First-principles data

According to HSE, the carbon–carbon complex (C_N–C_N) in h-BN (expt. lattice, defect charge +1, total spin 1/2, symmetry ≈ C2v) has a net spin on all the B atoms of 0.14 electrons, a net spin on all the C atoms of 0.55 electrons and a net spin on all the N atoms of 0.32 electrons. At the PBEsol on HSE06 geometries level, the boron–fluorine complex (B_Si–F_O) in Si2N2O [Cmc21] (q = -1, S = 1/2, approximately C1 symmetry) (remark: this charge is never the stable one) shows a net spin on all the B atoms of 0.03 electrons, a net spin on all the F atoms of 0.12 electrons, a net spin on all the N atoms of 0.23 electrons, a net spin on all the O atoms of 0.05 electrons and a net spin on all the Si atoms of 0.57 electrons. According to DD-PBE0 on HSE06 geometries, B on C's site next to Ge on Si's site in 4H-SiC [P63mc] (4H polytype, charge 0, spin 1/2, on the hexagonal site of Si and the quasi-cubic site of C, about C1 symmetry) has a net spin on all the B atoms of 0.29 electrons, a net spin on all the C atoms of 0.52 electrons, a net spin on all the Ge atoms of 0.06 electrons and a net spin on all the Si atoms of 0.13 electrons. At the r2SCAN on HSE06 geometries level, the boron–titanium complex (B_Si–Ti_Hf) in HfSiO4 [I41/amd] (q = 0, S = 1/2, approximate Cs symmetry) (remark: a lower, rearranged state exists) shows a net spin on all the B atoms of 0.00 electrons, a net spin on all the Hf atoms of -0.01 electrons, a net spin on all the O atoms of 1.05 electrons, a net spin on all the Si atoms of 0.00 electrons and a net spin on all the Ti atoms of -0.04 electrons.